First-principles data

formula, symmetry, case, method, remark, result
TaMoS₂Se₂, Cm, "sheet, 2 layers", PBE+D3(BJ), -, DOS near E_F (about ±0.2 eV) 0.529 states/eV per atom
TiSnO4, Pmn21, "(100) surface, 9.2 Å film", DFT (PBEsol), -, surface energy γ 1.51 J/m^2
Y3Sc2InN6, Pm, "neutral Y vacancy (site 3 of 3), 24-atom cell", DFT (PBE), "doubtful: the moment doesn't fit the electron count, so bands are partly filled on this k-mesh", net spin magnetic moment per cell 1.811 μB; max. atomic spin moment m_s 0.411 μB
barium magnesium antimonide (BaMg₂Sb₂), P-3m1, "(10-11) face, 7.4 Å film", DFT (LDA), -, CBM depth below vacuum 3.43 eV
zinc silicon nitride, P3m1, "substitutional In on the Si site, under -0.75% of biaxial strain in the (0001) plane (on the ordered crystal's own axes), 11.1% In", PBEsol0, -, computed HOMO-LUMO gap 0.000 eV
intermetallic Ti₂TaRu₃, P4/mmm, -, DFT (LDA), -, lattice parameter a 3.043 Å; cell parameter along the c axis 9.205 Å
Ni2CuZn, Fm-3m, "(110) surface, 8.1 Å film", DFT (PBEsol), doubtful: it includes the strain energy of another functional's geometry, surface energy γ 1.99 J/m^2
TlAlPAs(11-20) slab, P3m1, 8.2 Å film, DFT (PBEsol), -, ionization potential 5.18 eV
In₃Ga₂As₄Sb(100) slab, Imm2, 4.2 Å film, DFT (PBEsol), -, surface energy γ 0.45 J/m^2
tungsten digermanide(101) slab, I4/mmm, 9.3 Å film, DFT (LDA), doubtful: it includes the strain energy of another functional's geometry, surface energy γ 1.84 J/m^2
BiSbN₂F₂, C2/c, "sheet, 1 layer", PET-MAD-S 1.6+D3(BJ) (machine-learned potential), -, formation enthalpy -0.77 eV/atom
cobalt nickel silicide (CoNiSi₂), P2₁, -, revPBE, -, DOS near E_F (about ±0.2 eV) 0.422 states/eV per atom